At the DFT (PBE) level, ordered Na0.8Li0.2Br (I4/mmm) shows a density of 3.146 g/cm³, a mean distance to the nearest neighbour of 2.897 Å, a lattice constant a of 4.218 Å, a lattice constant c of 29.57 Å and a mean distance from the Br site to its 6 nearest neighbours of 2.974 Å.
At the DFT (PBEsol) level, Pb3SnTi2O9 (P4/mmm) shows an electron effective mass of 0.69 electron masses.
According to PBE+D3(BJ), ordered W0.5Mo0.5S2 (P-6m2) (1.5 GPa) (remark: without LO-TO splitting) has a highest zone-center phonon of 472 cm⁻¹.
At the PET-MAD-S 1.6 (machine-learned potential) level, PbGeSi14 (P-42m) (ε_biax = -1% in the (100) plane) shows an energy relative to the unstrained cell of 1.720 meV/atom and a mean in-plane stress, positive in tension of -1.344 GPa.
At the DFT (PBE) level, AuBr (I41/amd) (at 6 GPa) shows a theoretical band gap of 1.09 eV.
According to DFT (PBEsol), RhPt (R-3m) ([1-100]–[11-20] shear strain: +1.2%) has a density of states within about 0.2 eV of the Fermi level of 1.677 states/eV per atom, a mean Fermi velocity of 4.357 10⁵ m/s, an energy relative to the unstrained cell of 0.697 meV/atom and a shear stress of 1.332 GPa.
At the DFT (PBE) level, AuCuCd2Pb2 (F222) (+3% [001] uniaxial strain, lateral dimensions fixed) shows a mean distance to the nearest neighbour of 2.922 Å, a shortest distance from Pb to its first shell of neighbours of 3.100 Å and a longest distance from Pb to its first shell of neighbours of 3.905 Å.
At the HSE03 level, SiGe7 (P3m1) shows a theoretical smallest direct gap of 0.566 eV.
At the PW91 level, Pb2SnHf3O9 (P4/mmm) shows a hole mass (harmonic mean over directions) of 0.467 m_e.
According to DFT (PBEsol), GeSi2 (P3m1) (-2.4% biaxial strain in the (11-20) plane) has a strain normal to the (11-20) plane of 1.403 %.
At the r2SCAN meta-GGA level, RuNbO4 (Cmmm) shows a magnetic moment of 0.00 μB per atom.
According to HSE06@PBE, ordered In0.5Ga0.5P (P3m1) ((0001)-plane biaxial strain: +1.6%, cell clamped out of plane) has a theoretical band gap of 0.99 eV. Measurements on unstrained In0.5Ga0.5P (phase not stated) find a band gap of 1.8 eV.
At the DFT (PBE) level, Zn2SSe (Ima2) shows a volume of 21.8 Å³ per atom.
At the LDA (VWN) level, anatase-type SnO2 shows an electron effective mass of 0.21 electron masses. As measured, SnO2 (P42/mnm) has an electron mass of 0.3 m_e (density-of-states).
At the WC level, TiTaSiGe (Pmmm) (ε_biax = -2% in the (010) plane) shows a density of states within about 0.2 eV of the Fermi level of 0.439 states/eV per atom, an energy relative to the unstrained cell of 16.32 meV/atom and a mean in-plane stress, positive in tension of -8.900 GPa.
According to DFT (PBEsol), PdAuSn8 (C222) (+1.6% biaxial strain in the (010) plane) has a volume of 24.5 Å³ per atom.
According to DFT (PBEsol), TiGeO4 (Cmmm) has a formation energy of -2.44 eV per atom.
According to PET-OMat-S (machine-learned potential), Hf (P6/mmm) has a lowest optical phonon at the zone centre (negative if imaginary) of 49.24 cm⁻¹.
At the DFT (PBEsol) level, Ag2Co2AlGaO6 (Pmm2) (moments aligned ferromagnetically) shows a magnetic moment of 0.51 μB per atom.
At the DFT (PBEsol) level, PbSnC2 (P-4m2) shows a volume of 17.0 Å³ per atom.
At the DFT (PBE) level, lacunar spinel Mo4AlS8 (F-43m) shows a magnetic moment of 0.04 μB per atom.
At the PW91 level, LaCuOS (P4/nmm) (ε_biax = +1.5% in the (110) plane) shows a hole mass (harmonic mean over directions) of 0.847 m_e.
At the r²SCAN+D3(BJ)-ATM level, Li5NCl2 (R-3m) (uniaxial strain ε = +0.75% along [1-100]) shows an energy relative to the unstrained cell of 0.195 meV/atom and a uniaxial stress, positive in tension of 0.625 GPa.
According to r2SCAN meta-GGA, CdSnO3 (C2/m) (ε_biax = -3% in the (001) plane) has a longest distance from Sn to its first shell of neighbours of 2.110 Å and a strain normal to the (001) plane of 1.674 %.
According to DFT (PBEsol), Be3ZnS3Se (R3m) has an elastic Debye temperature of 500.3 K.
According to MACE-MPA-0 (machine-learned potential), CaOsO2Se (P4/mmm) has a volume of 16.3 Å³ per atom.
According to PET-OMAD-S (machine-learned potential), PtZnAl4 (I422) has an elastic constant C44 of 22.61 GPa.
At the DFT (PBE) level, MoW3Si8 (C2/m) shows a formation energy of -0.38 eV per atom.
According to PET-OMat-S (machine-learned potential), Li12Mn4SO11 (Amm2) (ε_biax = +3% in the (010) plane) (remark: not the ground state) has an energy relative to the unstrained cell of 9.926 meV/atom and a mean in-plane stress, positive in tension of 4.468 GPa.
At the PBE0 level, ordered Si0.5Ge0.5 (P3m1) (uniaxial strain ε = +2.4% along [11-20]) shows a theoretical band gap of 1.37 eV. Measurements on Si0.5Ge0.5 (alloy, amorphous) find an optical gap of 1.43 eV (film, hydrogenated a-Si,Ge:H, about 50 at.% Ge, magnetron sputtered, Tauc plot).
According to HSE06 hybrid DFT, an ultrathin sheet of WS2 (isotropic in-plane strain of -2%) has an electron affinity of 3.65 eV.
According to DFT (PBE), Sc2InN3 (P-3m1) (ε_biax = +2.4% in the (0001) plane) has a volume of 12.4 Å³ per atom.